With r2SCAN+SOC, we obtain for a Sb-for-Si substitution in LaGa2Si2 (space group P-3m1, No. 164) (substitution level 1/18) a DOS within ~0.4 eV of EF of 0.358 states/eV per atom. With DFT-PBEsol, we obtain for a neutral As-site vacancy (site 1 of 3) in In2NAs (space group P1, No. 1) (24-atom simulation cell, with respect to the elemental phases) (remark: doubtful: it includes the strain energy of another functional's geometry) an E_form of 1.10 eV. Calculations on NiAlNO (space group P4/nmm, No. 129) with DFT (LDA) yield a DOS within ~0.2 eV of EF of 0.442 states/eV per atom. Calculations on Al2Si2P3Br3 (space group P31m, No. 157) with evGW0@r2SCAN yield a calculated lowest direct bandgap of 3.651 eV. Calculations on a (100)-oriented surface of CaMgCu (space group Pbcm, No. 57) (5.7 Å thick layer) with DFT (LDA) yield a DOS within ~0.2 eV of EF of 0.740 states/eV per atom. With SOGGA, we obtain for Re substituting for Mo in TaVMoRu (space group P4mm) (1 in 8) a DOS within ~0.4 eV of EF of 0.633 states/eV per atom. Calculations on a neutral Rb vacancy in RbK2Cu3As2 (space group R-3m) (32-atom cell, from the pure elements) with AM05 (remark: doubtful: it includes the strain energy of another functional's geometry) yield an E_form of 1.45 eV. With r2SCAN+rVV10, we obtain for SnBGe10 (space group P1, No. 1) (two widely spaced dopants) a calculated widest gap in the density of states around EF of 0.391 eV and a calculated E_LUMO − E_HOMO of 0.000 eV. With PET-OMat-S (machine-learned potential), we obtain for a (11-20)-oriented surface of CoNi2Cu5 (space group R3m, No. 160) (6.2 Å thick layer) a surface energy per unit area of 1.98 J/m². Calculations on Ga2SSeTe (space group Cm, No. 8) with DFT (LDA) yield a hole conductivity effective mass (directional harmonic mean) of 0.656 m_e. With TASK, we obtain for a (101)-oriented surface of BaYCo4P4 (space group P4/mmm, No. 123) (3.5 Å thick layer) a DOS within ~0.2 eV of EF of 0.538 states/eV per atom, an electron spin polarization in an energy window around EF of -36.21 % and a maximum site-projected spin moment of 1.209 μ_B. Calculations on a neutral Zr-site vacancy in ordered Hf0.75Zr0.25C (space group P4/mmm, No. 123) (32-atom simulation cell, with respect to the elemental phases) with r2SCAN+SOC (remark: doubtful: it includes the strain energy of another functional's geometry) yield an E_form of 9.45 eV. With DFT-r2SCAN, we obtain for a (100)-oriented surface of double perovskite Sr2IrCuO6 (10.6 Å thick layer) (remark: not the ground state) an EA of 4.96 eV. With r2SCAN0, we obtain for Ca substituting for Hg in HgTe (space group P3221) (1 in 12) a calculated widest gap in the density of states around EF of 1.885 eV and a calculated E_LUMO − E_HOMO of 1.885 eV. When undoped HgTe (F-43m) is measured, the band gap is 0.0 eV (300 K). Calculations on the (100) surface of BeCdSn2As4 (space group I-4) (5.8 Å film) with DFT-PBEsol yield a surface energy per unit area of 0.69 J/m². With DFT-PBEsol, we obtain for La3GeS2 (space group P-3m1) (remark: without LO-TO splitting) a highest phonon wavenumber at q = 0 (without LO–TO splitting) of 235 cm-1. With SOGGA, we obtain for the (0001) surface of Zr3NO (space group R-3) (5.2 Å film) (remark: doubtful: it includes the strain energy of another functional's geometry) a surface energy per unit area of 1.77 J/m². Calculations on Mg4Ag3 (space group I4/mmm, No. 139) with DFT-PBEsol yield a DOS within ~0.2 eV of EF of 0.270 states/eV per atom. Calculations on a neutral Ag vacancy in a sheet of Ag2RuBr6 (36-atom cell) with DFT-r2SCAN yield an EA of 6.34 eV. Calculations on MgIn2CuAl3Ge2 (space group Amm2, No. 38) with DFT-PBEsol yield a reflectance at 589 nm of 78.08 %, a RI at 589 nm of 2.852, an extinction coefficient at 589 nm of 6.100, a RI at 193 nm of 0.327 and an extinction coefficient at 193 nm of 2.165. Calculations on a (11-20)-oriented surface of Ni2Cu2Al3 (space group R3m, No. 160) (4.0 Å thick layer) with DFT-HSE06 yield a WF of 4.38 eV. With SevenNet-0 (machine-learned potential), we obtain for a (100)-oriented surface of Ta4Co5 (space group I4/mmm, No. 139) (4.0 Å thick layer) a surface energy per unit area of 2.90 J/m². With DFT-r2SCAN, we obtain for a (110)-oriented surface of B2 ScZn (14.0 Å thick layer) an average distance from each atom to its closest neighbor of 2.869 Å, a geometric slab thickness excluding atomic radii of 11.84 Å and a closest atom–atom distance of 2.853 Å. With DFT-PBEsol, we obtain for Ag3SnSe4 (space group Fmm2) an atomic volume of 26.3 Å³/atom.